Computed values

MgZnO₂ (space group Amm2), point defect Al_Zn (site 3 of 3), 1 in 6 / PBEsol / calculated widest gap in the density of states around EF 1.613 eV / calculated occupied-unoccupied gap 0.000 eV [measured: Mg0.5Zn0.5O (alloy): band gap = 4.5 eV (film)]
CoSnCl6 (space group R3), sheet, 1 layer / rev-vdW-DF2 / mean NN distance 2.420 angstrom / thickness d from the bottommost to the topmost atom 2.794 angstrom / cell length a 6.200 angstrom
MnSbSe2I (space group C2/m) / LDA / formation energy from the elements -0.4 eV atom⁻¹
Hf₂ZrTiO₈ (space group P4̄2m), neutral point defect V_O (4-fold site), 24-atom cell / HSE06 / calculated widest gap in the density of states around EF 2.951 eV / calculated occupied-unoccupied gap 1.955 eV